Simulation summary

2H-MoTe₂:N (P63/mmc, 6.25% Te-site substitution, [N] = 1.6×10²¹ cm⁻³), bulk layered crystal, periodic array of neutral dopants, at the undoped r2SCAN+rVV10 lattice, no spin-orbit coupling by TASK on r²SCAN+rVV10 geometries (remark: not checked against measurements; one dopant per cell can't show mixed charge states) → number of free carriers per dopant in the host's bands 0.00
free-standing (010) slab of polar orthorhombic (Pca21) HfO₂ with 6 cation layers, polar axis c, 2×1 cell, bare, doped with 1 Al for Hf and 1 interstitial H per 53 Å² cell, dopants in the outermost cation layer at the face with the higher vacuum level before doping by r²SCAN on r²SCAN+rVV10 geometries (remark: the same calculation in r2SCAN+rVV10 missed its lab check) → segregation energy from the film's middle (negative if favorable) -1.412 eV per Al
nitrogen adatom layer on the Ti₅Si₃(0001) surface exposing both silicon and titanium, 1.44 nm² cell by optB88-vdW//rev-vdW-DF2 (remark: not checked against measurements) → mean formation energy per adsorbate (2.1 per nm², against N2(g)) -4.36 eV, mean formation energy per adsorbate (4.2 per nm², against N2(g)) -3.06 eV
amorphous oxide with a metal composition of In:Ga:Zn = 4:1:1, H atom (neighbours Zn at 1.67 Å (which has 3 O), In at 2.14 Å (5 O); nearest O at 2.39 and 2.71 Å) at an O vacancy with one H 2.0 Å away (charge 0; as H on metal; the missing O was bonded to 3 In and 1 Zn; the metals nearest to the vacant site are In at 1.9 Å, Ga at 1.9 Å, In at 2.5 Å, In at 3.0 Å and Zn at 3.0 Å) by HSE06 on r²SCAN geometries (remark: a learned potential made the glass; the structure isn't a minimum in HSE06; it may ionize in a larger cell; this form is never the stable one in HSE06) → net s spin on the atom (in its PAW sphere) 0.022 electrons
Ge(111) terminated with one H per outermost Ge atom, etch step (*Ge)2GeI2 → the surface without it + GeI2(g) (GeI2 leaving; once the site has reacted with 1 HI), 1.25 nm² cell by r²SCAN+rVV10 (remark: this method missed its lab check on desorption) → reaction energy (to the separated products) 2.10 eV
gaseous La(NH2)(OiPr)2, name: amidodiisopropoxolanthanum by G0W0@ωB97X-D3(BJ)//ωB97X-D3(BJ) (remark: not checked against measurements) → binding energy of occupied level 13 (counted from the highest, with levels of like energy grouped) 18.4 eV, binding energy of occupied level 14 (counted from the highest, with levels of like energy grouped) 18.6 eV, binding energy of occupied level 15 (counted from the highest, with levels of like energy grouped) 22.1 eV, binding energy of occupied level 16 (counted from the highest, with levels of like energy grouped) 23.2 eV, binding energy of occupied level 17 (counted from the highest, with levels of like energy grouped) 23.4 eV, binding energy of occupied level 18 (counted from the highest, with levels of like energy grouped) 23.9 eV
SiO₂ on Si₀.₇₅Ge₀.₂₅(001) coherently strained to Si, Si dangling bond (backed by two Si and one Ge, a centre of the Pb family) with added Br near the interface, 0.9 Å into the Si0.75Ge0.25 from interface 1 by DFT-HSE06 (remark: one site in one model; the site was built around H, so may be tight; a lower structure may be missing; not checked against measurements) → passivation reaction energy (negative if exothermic) exchanging atoms with Br2 molecules (Fermi level at mid-gap of Si0.75Ge0.25) -1.99 eV, passivation reaction energy (negative if exothermic) from HBr, releasing 1/2 H2 (Fermi level at mid-gap of Si0.75Ge0.25) -1.44 eV
reaction of the OH⁻ ion with SiH(GeH₃)(OH)-H (a cluster model of SiGe) in water that breaks the Si-H bond, 3 further explicit waters, etchant at 1 mol/L, associative path by ωB97M-V/SMD//B3LYP-D4 (remark: this method missed its lab check) → electronic energy of the product complex relative to the separated reactants -133.0 kJ/mol
clean Ir(100) surface after uptake of 13.6 F atoms/nm², removal of one surface atom as IrF(g), 1.18 nm² cell by rev-vdW-DF2//r²SCAN+rVV10 (remark: not checked against measurements; an upper bound) → removal energy (at the easiest site found, with any ligands taken from the surface) 6.75 eV
C [Fd-3m], Hg on C's site, charge -1, spin 1/2, about C3v symmetry, nucleus: Hg with 4 C at 1.92 to 1.96 Å, part of the defect, 1.96 Å from the atom with the most spin by PBEsol on HSE06 geometries (remark: a mean over unlike nuclei or directions; the isotropic part lacks core polarization) → isotropic ¹⁹⁹Hg hyperfine coupling a -81.7 MHz, axial ¹⁹⁹Hg hyperfine coupling b (A∥ = a + 2b) 318 MHz
clean (110)-oriented InP surface, Sn atom (in C6H18N3Sn; bonded to 3 N) of reacted Sn(NMe2)4 (split into C6H18N3Sn (on In) and C2H6N (on P)), coverage 0.68 per nm² by r²SCAN ΔSCF on r²SCAN+rVV10 geometries (remark: its lab check passed, but had no case like this; its calibration, in a metal, may not carry over; other products may be lower) → core-level Sn 3d5/2 binding energy (from the vacuum level of the adsorbate-free surface, calibrated to one measured line) 490.55 eV
the aqueous cleavage of the Si-O bond of Si(CH2NH2)(OH)2-OSiH3 (a cluster model of a low-k film or a silane's monolayer) by HF with H3O⁺, 3 further explicit waters, etchant at 1 mol/L, its parts already together, associative path by PBE0-D3(BJ)/SMD//B3LYP-D4 (remark: this method missed its lab check) → Gibbs energy of the reactant complex relative to the separated reactants (25 °C) -51.1 kJ/mol, Gibbs energy of the first transition state relative to the separated reactants (Si-F forms, 25 °C) -23.6 kJ/mol, Gibbs energy of the first intermediate relative to the separated reactants (adduct, 25 °C) -40.0 kJ/mol, Gibbs energy of the second intermediate relative to the separated reactants (adduct, 25 °C) -33.3 kJ/mol, Gibbs energy of the third transition state relative to the separated reactants (Si-O breaks, 25 °C) -31.7 kJ/mol, Gibbs energy of the product complex relative to the separated reactants (25 °C) -60.8 kJ/mol
reaction of Si(CH₃)₂(NH₂)₂ with NH₃ to form Si(CH₃)(NH₂)₃ and CH₄ in the gas phase by CCSD(T)//ωB97X-D3(BJ) (remark: the same calculation in ωB97M-V missed its lab check on activation energies) → activation enthalpy at 298 K (from separated reactants, singlet path) 178.3 kJ/mol
GaSb (F-43m) with Si on 1.56% of the Ga sites (2.7×10²⁰ cm⁻³), periodic array of neutral dopants, at the undoped r2SCAN+rVV10 lattice, no spin-orbit coupling by DFT-r2SCAN (remark: not checked against measurements) → shift of the valence band edge on doping (aligned at the host's cores) -0.026 eV, spectral weight kept by the valence band edge 99 %, share of the valence band edge on Si 0.1 %, shift of the conduction band edge on doping (aligned at the host's cores) -0.091 eV, spectral weight kept by the conduction band edge 77 %, share of the conduction band edge on Si 4.1 %
h-boron nitride [P6₃/mmc, hexagonal], Hᵢ-V_B pair, at the measured lattice, charge -2, atom: B with 4 N at 1.53 to 1.64 Å, 3.0 Å from the defect by DFT-r2SCAN → Bader charge of B (ground state) 2.24 e, change in the Bader charge of B (from the perfect crystal) 0.02 e
Ni interstitial in amorphous SiOCN with an H content of 11%, mean over cells' lowest sites by r²SCAN+rVV10 on r²SCAN geometries (remark: not checked against measurements; the glass is a bond-switching model) → transition level above valence band (+2/+1) 0.53 eV, transition level above valence band (+1/0) 1.25 eV, transition level above valence band (0/-1) 3.62 eV
amorphous In-Ga oxide (In:Ga = 1:2), O atom (bonded to 1 In and 2 Ga; 3.35 Å from the defect) at an O vacancy (charge +2; the missing O was bonded to 3 Ga; nearest metals Ga at 2.0 Å, Ga at 2.1 Å, Ga at 2.2 Å, In at 3.2 Å and Ga at 3.7 Å) by HSE06 on r²SCAN geometries (remark: such values missed their lab check; a learned potential made the glass; includes a lasting rearrangement of the glass) → quadrupole coupling C_Q of ¹⁷O 4.77 MHz
amorphous oxide with a metal composition of In:Ga:Zn = 2:1:3, Zn atom (bonded to 4 O; 2.31 Å from the defect) at an O vacancy holding two H (charge +2; as one H on metal and a hydroxyl; the missing O was bonded to 4 In; nearest metals In at 2.2 Å, In at 2.2 Å, In at 2.5 Å, Zn at 3.0 Å and In at 3.1 Å) by DFT-r2SCAN (remark: such values missed their lab check; a learned potential made the glass; includes a lasting rearrangement of the glass) → quadrupole coupling C_Q of ⁶⁷Zn 24.0 MHz, field-gradient asymmetry η 0.52
attack of HF₂⁻, accompanied by NH₄⁺, that cleaves the Ta–O bond of TaO(OH)₂-OTaO(OH)₂ (a molecular model of Ta₂O₅) in water, 3 further explicit waters, etchant at 1 mol/L, its parts already together, a path on which the metal first binds the new group by ωB97M-V/C-PCM//B3LYP-D4 (remark: this method missed its lab check; rough, as its top isn't a saddle; the metal has fewer neighbors than in many solids, so may react far more easily than its film; the metal may hold too few waters; ωB97M-V's barriers on metals are below measured ones; forms with a further bridge, which can be much lower, were left out) → log10 of the Eyring rate per bond in s⁻¹ (25 °C, 1 mol/L of preassociated etchant) -0.5
the aqueous oxidation of the Si-H bond of SiH(GeH3)(OH)-H (a cluster model of SiGe) by H2O2, 3 further explicit waters, etchant at 1 mol/L, an alternative to the lowest path found, multistep oxidation by LC-ωPBE-D3(BJ)/SMD//B3LYP-D4 (remark: this method missed its lab check) → Gibbs energy barrier at 25 °C (largest rise from the reactants or any minimum reached first) 151.7 kJ/mol
yttrium-doped HfO₂ in the polar Pca2_1 phase, Y on 6.25% of cation sites with compensating V_O on 1.56% of O sites, clamped to the polar phase's (001) plane at +3% biaxial strain, in its own lowest orientation, one quasi-random Hf30Y2O63 cell by r²SCAN+rVV10 → effective coordination number of Y 6.3, mean bond length of Y 2.275 Å, effective coordination number of Hf 6.4, mean bond length of Hf 2.135 Å, effective coordination number of O 3.3, mean bond length of O 2.141 Å
gaseous AsCl2(OtBu), name: (tert-butoxy)dichloroarsine by binary-encounter-Bethe (BEB) theory on G0W0 levels//ωB97X-D3(BJ) (remark: not checked against measurements) → total electron-impact ionization cross section at 12 eV 0.454 Å², total electron-impact ionization cross section at 15 eV 2.92 Å², total electron-impact ionization cross section at 20 eV 8.35 Å², total electron-impact ionization cross section at 30 eV 16.1 Å², total electron-impact ionization cross section at 50 eV 22.3 Å², total electron-impact ionization cross section at 70 eV 23.5 Å²
Ru diffusion along the coincidence interface of Mo(001) with TiN(001), matched at 8:9 surface cells, rotated by 45°, TiN strained by -0.7% and -0.7% by DFT-PBEsol (remark: the same calculation in r2SCAN missed its lab check; an idealized interface) → energy of the substitutional Ru above the most stable state of Ru there 0.00 eV, energy of the pair of substitutional Ru and a vacancy on Mo sites above the most stable state of Ru there 0.81 eV, energy of the Ru interstitial or interstitialcy above the most stable state of Ru there 2.03 eV
reaction Cu(acac)* + H* → Cu* + Hacac* on Al/Cu-terminated θ-CuAl2(101), Hacac: acetylacetone (enol), acac: acetylacetonate by rev-vdW-DF2 (remark: this method puts whole depositions too far uphill) → reaction energy (each species adsorbed separately) 0.75 eV
tetragonal tungsten disilicide (WSi₂) [I4/mmm, tetragonal], Fᵢ center, another low site, F next to 1 Si and 2 W, 1.04 Å from the nearest ideal Si site by DFT-r2SCAN (remark: rough, from a coarse k-mesh) → relaxation volume 14.0 Å³
fluorinated α-Al2O3(0001), with 10.2 F per nm², ligand transfer F* + SiCl3(CH3) → Cl* + SiFCl2(CH3), which hands Cl to a top Al atom (originally bonded to 2 O and 2 F), 1.37 nm² cell by r²SCAN+rVV10 (remark: this method missed its lab check on barriers; a more strongly bound state lies off this path; the barrier may be largely the molecule's release from another site; the starting site has a lower form) → overall barrier (largest rise from any state to a later one, desorption included) 0.59 eV
Si₃H₈* dissociating to SiH₃SiHSiH₃* + H* on Ni/Si-terminated NiSi(111) at 0.6 iPr-dad/nm², 1.54 nm² cell, iPr-dad: 1,4-diisopropyl-1,4-diazabutadiene by harmonic transition-state theory on optB88-vdW//rev-vdW-DF2 (remark: the same calculation in rev-vdW-DF2 missed its lab check on clean surfaces' barriers; getting through the layer probably has a higher barrier; no saddle, as the path falls straight to the products) → log10 of the backward rate constant in s⁻¹ (300 °C, per site at unit coverages) 0.7, log10 of the reaction probability per collision from the gas (300 °C, if the layer doesn't block it) 0.0
aminated monoclinic HfO2(001), with 3.8 bridging NH2 and 3.8 bridging OH per nm², C atom (bonded to 2 O, and to O of the surface) of intact adsorbed CO2, coverage 0.95 per nm² by PBEsol ΔSCF on r²SCAN+rVV10 geometries (remark: not checked against measurements; the surface is metastable, as it has a lower form; at best metastable, as a reacted form is lower; less sure, as electrons probably drifted into a level that the hole pulls down) → core-level C 1s binding-energy shift (relative to C bonded to 2 O in gaseous CO2) -3.99 eV
amorphous ternary oxide containing gallium and zinc in a mole ratio of 1 to 2, O atom (bonded to 1 Ga and 2 Zn at 1.84 to 1.86 Å), defect-free, quenched sample 5 by r²SCAN with semicore states (remark: such values missed their lab check; a learned potential made the glass) → quadrupole coupling C_Q of ¹⁷O 5.51 MHz
monoclinic arsenic triselenide, Pt_As center, on the 4e site with 3 Se neighbours at a mean 2.42 Å by r²SCAN+rVV10 with HSE06 band edges (remark: a further charge may be stable) → highest stable charge 1 e, lowest stable charge -3 e
SiO₂/Si(001) stack, Si atom (bonded to 1 F at 1.61 Å and 3 Si at 2.34 to 2.42 Å; bonded to the added F; 0.7 Å into the Si from the interface) at a Si dangling bond (backed by three Si, a model of the Pb1 centre) with added F (charge 0; at the interface) in a stack by DFT-HSE06 (remark: one small model of the interface) → intrinsic-atomic-orbital (IAO) charge of Si (ground state) 0.54 e
clean Cu(111) surface after addition of 4.6 O/nm², recoil ejection of Cu from the surface, kick along the outward normal to the Cu atom, which has 9 Cu-Cu and 1 Cu-O bonds to the surface and lies 1.10 Å below the highest atom, 0.66 nm² cell at 0 K, one trajectory after a recoil of 6.947 eV by r²SCAN molecular dynamics → kinetic energy of the Cu along the normal (at 104.3 fs) 1.40 eV, kinetic energy of the Cu along the normal (at 134.3 fs) 0.52 eV